We ran r2SCAN+rVV10 on an unsupported 8-cation-layer ZrO2 (111) slab cleaved from the monoclinic P21/c phase (with 4 H2O taken up on each face per 49 Å² cell) (remark: not checked against measurements) and found that its energy above the monoclinic bulk (space group P21/c), with H2O referenced to the free molecule at 0 K is -31.6 meV per cation.